Computed values

When ZrTi6Sn2Si2 (R3m) is calculated with PET-OMAD-S (machine-learned potential), the shear modulus (Hill average) is 47.91 GPa, the Young's modulus (Hill average) is 127.0 GPa, the highest zone-centre vibration of the computed cell is 357.8 cm⁻¹, the energy of mixing from ZrTi6Sn4 and ZrTi6Si4 in the R-3m structure is 48.03 meV/atom, the Poisson's ratio (Hill average) is 0.326 and the longitudinal speed of sound in a polycrystal is 5.593 km/s.
When Fr2KYBr6 (Fm-3m) is calculated with PET-MAD-S 1.6+D3(BJ) (machine-learned potential), the shear modulus (Hill average) is 6.68 GPa, the Young's modulus (Hill average) is 17.32 GPa, the elastic constant C11 is 34.66 GPa, the elastic constant C12 is 3.84 GPa, the elastic constant C44 is 3.52 GPa and the Poisson's ratio (Hill average) is 0.295.
We ran PET-OMat-S (machine-learned potential) on Ca2Zn7Cu5Ge4 (Fmm2) and found that its shear modulus (Hill average) is 31.22 GPa, its Young's modulus (Hill average) is 81.82 GPa, its highest zone-centre vibration of the computed cell is 236.5 cm⁻¹, its energy of mixing from CaCu6Ge2 and CaZn6Ge2 in the P4/mmm structure is -32.92 meV/atom, its Poisson's ratio (Hill average) is 0.310 and its longitudinal speed of sound in a polycrystal is 4.199 km/s.
When As1 Sc2 (P4/nmm, No. 129) is calculated with MACE-MPA-0 (machine-learned potential), the shear modulus (Hill average) is 51.03 GPa, the Young's modulus (Hill average) is 127.5 GPa, the elastic constant C11 is 134.0 GPa, the elastic constant C12 is 64.93 GPa, the elastic constant C13 is 45.44 GPa and the elastic constant C33 is 185.8 GPa.
When cubic antiperovskite Na3TeH is calculated with HSE06 hybrid DFT, the shear modulus (Hill average) is 19.28 GPa, the Young's modulus (Hill average) is 46.23 GPa, the elastic constant C11 is 49.77 GPa, the elastic constant C12 is 13.49 GPa, the elastic constant C44 is 20.08 GPa and the Poisson's ratio (Hill average) is 0.199.
When K1 Pt1 Rb1 Te2 (Imm2, No. 44) is calculated with SevenNet-l3i5+D3(BJ) (machine-learned potential), the shear modulus (Hill average) is 9.42 GPa, the Young's modulus (Hill average) is 25.37 GPa, the Poisson's ratio (Hill average) is 0.347, the longitudinal speed of sound in a polycrystal is 2.635 km/s, the transverse speed of sound in a polycrystal is 1.274 km/s and the elastic Debye temperature is 133.0 K.
We ran PET-MAD-S 1.6 (machine-learned potential) on Cl1 H1 Y1 Zr1 (R3m, No. 160) and found that its shear modulus (Hill average) is 36.86 GPa, its Young's modulus (Hill average) is 93.13 GPa, its elastic constant C11 is 111.3 GPa, its elastic constant C12 is 52.63 GPa, its elastic constant C13 is 24.84 GPa and its elastic constant C33 is 164.6 GPa.
We ran MACE-MPA-0 (machine-learned potential) on HgZn2STeSe (Cm) and found that its shear modulus (Hill average) is 15.71 GPa, its Young's modulus (Hill average) is 41.92 GPa, its highest zone-centre vibration of the computed cell is 272.2 cm⁻¹, its energy of mixing from HgZn2SSe2 and HgZn2STe2 in the P3m1 structure is 5.191 meV/atom, its Poisson's ratio (Hill average) is 0.334 and its longitudinal speed of sound in a polycrystal is 3.258 km/s.
We ran DFT (PBEsol) on Li4HfTi3Rh4Pb4 (P-43m) and found that its shear modulus (Hill average) is 51.26 GPa, its Young's modulus (Hill average) is 135.8 GPa, its highest zone-centre vibration of the computed cell is 406.8 cm⁻¹, its median energy of the optical transitions is 2.465 eV, its energy of mixing from LiHfRhPb and LiTiRhPb in the F-43m structure is 2.201 meV/atom and its Poisson's ratio (Hill average) is 0.325.
When Ba2CoNiGa4 (P-1) is calculated with PET-OMat-S (machine-learned potential), the shear modulus (Hill average) is 22.40 GPa, the Young's modulus (Hill average) is 58.48 GPa, the highest zone-centre vibration of the computed cell is 221.4 cm⁻¹, the energy of mixing from BaNiGa2 and BaCoGa2 in the Cmcm structure is -1.302 meV/atom, the Poisson's ratio (Hill average) is 0.305 and the longitudinal speed of sound in a polycrystal is 3.593 km/s.
We ran PET-OMat-S+D3(BJ) (machine-learned potential) on Br6 Mg2 Ni1 (C2/m, No. 12) and found that its shear modulus (Hill average) is 14.57 GPa, its Young's modulus (Hill average) is 36.75 GPa and its Poisson's ratio (Hill average) is 0.262.
When CoPt4Ni2Cu (P4mm) is calculated with PET-OMat-S (machine-learned potential), the shear modulus (Hill average) is 81.01 GPa, the Young's modulus (Hill average) is 213.7 GPa, the elastic constant C11 is 337.8 GPa, the elastic constant C12 is 113.9 GPa, the elastic constant C13 is 156.4 GPa and the elastic constant C33 is 245.8 GPa.
We ran SevenNet-0 (machine-learned potential) on Al1 C1 Ta1 Zr1 (Imm2, No. 44) and found that its shear modulus (Hill average) is 49.93 GPa, its Young's modulus (Hill average) is 133.2 GPa, its highest zone-centre vibration of the computed cell is 601.8 cm⁻¹, its energy of mixing from Ta2AlC and Zr2AlC in the P63/mmc structure is 3.704 meV/atom, its Poisson's ratio (Hill average) is 0.334 and its longitudinal speed of sound in a polycrystal is 4.988 km/s.
When Ba1 Cu4 P2 (R-3m, No. 166) is calculated with PET-MAD-S 1.6 (machine-learned potential), the shear modulus (Hill average) is 25.09 GPa, the Young's modulus (Hill average) is 68.61 GPa, the elastic constant C11 is 157.0 GPa, the elastic constant C12 is 67.42 GPa, the elastic constant C13 is 43.43 GPa and the elastic constant C33 is 154.1 GPa.
We ran MACE-MPA-0 (machine-learned potential) on Mn2 Nb1 Ru6 Ta3 (I4mm, No. 107) and found that its shear modulus (Hill average) is 76.26 GPa, its Young's modulus (Hill average) is 204.4 GPa, its highest zone-centre vibration of the computed cell is 244.0 cm⁻¹, its energy of mixing from Ta2MnRu3 and Nb2MnRu3 in the P4/mmm structure is -0.462 meV/atom, its Poisson's ratio (Hill average) is 0.340 and its longitudinal speed of sound in a polycrystal is 5.077 km/s.
When Se1 Sr8 Te5 (C2/m, No. 12) is calculated with PET-OMAD-S (machine-learned potential), the shear modulus (Hill average) is 15.54 GPa, the Young's modulus (Hill average) is 39.02 GPa, the highest zone-centre vibration of the computed cell is 154.5 cm⁻¹, the energy of mixing from Sr4Te3 and Sr4Se3 in the R-3m structure is 6.832 meV/atom, the Poisson's ratio (Hill average) is 0.255 and the longitudinal speed of sound in a polycrystal is 3.305 km/s.
When Ag4 Al1 Co2 Cu1 (P4mm, No. 99) is calculated with MACE-MPA-0 (machine-learned potential), the shear modulus (Hill average) is 41.50 GPa, the Young's modulus (Hill average) is 110.4 GPa, the highest zone-centre vibration of the computed cell is 265.0 cm⁻¹, the Poisson's ratio (Hill average) is 0.330, the longitudinal speed of sound in a polycrystal is 4.279 km/s and the transverse speed of sound in a polycrystal is 2.157 km/s.
When Pb5 S1 Se2 Te2 (Immm, No. 71) is calculated with DFT (PBEsol), the shear modulus (Hill average) is 24.60 GPa, the Young's modulus (Hill average) is 63.35 GPa, the Poisson's ratio (Hill average) is 0.288, the longitudinal speed of sound in a polycrystal is 3.165 km/s and the transverse speed of sound in a polycrystal is 1.728 km/s.
We ran MACE-MPA-0 (machine-learned potential) on Hf5Mn4Ga (P4/mmm) and found that its shear modulus (Hill average) is 63.90 GPa, its Young's modulus (Hill average) is 164.3 GPa, its elastic constant C11 is 221.5 GPa, its elastic constant C12 is 67.03 GPa, its elastic constant C13 is 98.47 GPa and its elastic constant C33 is 180.7 GPa.
We ran MACE-MPA-0 (machine-learned potential) on Co1 Cr1 Ti2 (Fm-3m, No. 225) and found that its shear modulus (Hill average) is 69.86 GPa, its Young's modulus (Hill average) is 184.1 GPa, its elastic constant C11 is 297.2 GPa, its elastic constant C12 is 104.0 GPa, its elastic constant C44 is 56.12 GPa and its Poisson's ratio (Hill average) is 0.318.
When zinc-blende BePo is calculated with DFT (PBEsol), the shear modulus (Hill average) is 32.94 GPa, the Young's modulus (Hill average) is 81.46 GPa, the elastic constant C11 is 83.03 GPa, the elastic constant C12 is 35.77 GPa, the elastic constant C44 is 41.15 GPa and the Poisson's ratio (Hill average) is 0.236.
When Co1 Rh5 Sc4 Sn4 (Pm, No. 6) is calculated with PET-OMat-S (machine-learned potential), the shear modulus (Hill average) is 60.59 GPa, the Young's modulus (Hill average) is 156.7 GPa, the highest zone-centre vibration of the computed cell is 265.5 cm⁻¹, the energy of mixing from Sc2Rh3Sn2 and Sc2Co3Sn2 in the R3m structure is 3.518 meV/atom, the Poisson's ratio (Hill average) is 0.293 and the longitudinal speed of sound in a polycrystal is 5.098 km/s.
We ran MACE-MPA-0 (machine-learned potential) on Cd2 O7 V2 (C2/m, No. 12) and found that its shear modulus (Hill average) is 26.69 GPa, its Young's modulus (Hill average) is 72.16 GPa, its Poisson's ratio (Hill average) is 0.351, its longitudinal speed of sound in a polycrystal is 5.132 km/s, its transverse speed of sound in a polycrystal is 2.456 km/s and its elastic Debye temperature is 333.7 K.
When Ba1 Bi2 F12 (P-1, No. 2) is calculated with rVV10, the shear modulus (Hill average) is 14.81 GPa, the Young's modulus (Hill average) is 37.35 GPa and the Poisson's ratio (Hill average) is 0.262.
When Fe5Ni (P-1) is calculated with MEAM (force field), the shear modulus (Hill average) is 69.99 GPa, the Young's modulus (Hill average) is 185.0 GPa, the Poisson's ratio (Hill average) is 0.321, the longitudinal speed of sound in a polycrystal is 5.767 km/s, the transverse speed of sound in a polycrystal is 2.958 km/s and the elastic Debye temperature is 434.6 K.
We ran r²SCAN+D3(BJ) on Au1 Br1 Ga1 I3 (P1, No. 1) and found that its shear modulus (Hill average) is 4.40 GPa, its Young's modulus (Hill average) is 11.56 GPa and its Poisson's ratio (Hill average) is 0.315.
When Br6 Li2 Th1 (P-31m, No. 162) is calculated with rVV10, the shear modulus (Hill average) is 8.40 GPa, the Young's modulus (Hill average) is 21.72 GPa, the elastic constant C11 is 36.76 GPa, the elastic constant C12 is 13.12 GPa and the elastic constant C13 is 8.70 GPa.
We ran DFT (PBEsol) on Cu1 P2 Pd7 (I4/mmm, No. 139) and found that its shear modulus (Hill average) is 59.40 GPa, its Young's modulus (Hill average) is 161.2 GPa, its elastic constant C11 is 257.1 GPa, its elastic constant C12 is 163.8 GPa, its elastic constant C13 is 145.4 GPa and its elastic constant C33 is 269.3 GPa.
We ran EAM (force field) on Co1 Cu2 Ni4 (C2/m, No. 12) and found that its shear modulus (Hill average) is 77.00 GPa, its Young's modulus (Hill average) is 199.6 GPa, its highest zone-centre vibration of the computed cell is 288.6 cm⁻¹, its energy of mixing from Co5Cu2 and Ni5Cu2 in the C2/m structure is 0.239 meV/atom, its Poisson's ratio (Hill average) is 0.296 and its longitudinal speed of sound in a polycrystal is 5.457 km/s.
When Nb4 Ru1 V1 (Cmmm, No. 65) is calculated with PET-OMAD-S (machine-learned potential), the shear modulus (Hill average) is 55.25 GPa, the Young's modulus (Hill average) is 150.3 GPa, the highest zone-centre vibration of the computed cell is 252.2 cm⁻¹, the energy of mixing from Nb5Ru and V5Ru in the Cmmm structure is 46.23 meV/atom, the Poisson's ratio (Hill average) is 0.360 and the longitudinal speed of sound in a polycrystal is 5.279 km/s.
We ran PET-OMat-S (machine-learned potential) on MgHfZrZn (P4mm) and found that its shear modulus (Hill average) is 38.07 GPa, its Young's modulus (Hill average) is 96.52 GPa, its elastic constant C11 is 122.5 GPa, its elastic constant C12 is 19.10 GPa, its elastic constant C13 is 61.65 GPa and its elastic constant C33 is 97.11 GPa.
We ran SevenNet-l3i5+D3(BJ) (machine-learned potential) on orthorhombic perovskite YScO3 and found that its shear modulus (Hill average) is 76.30 GPa, its Young's modulus (Hill average) is 198.3 GPa, its Poisson's ratio (Hill average) is 0.300, its longitudinal speed of sound in a polycrystal is 7.378 km/s, its transverse speed of sound in a polycrystal is 3.945 km/s and its elastic Debye temperature is 568.0 K.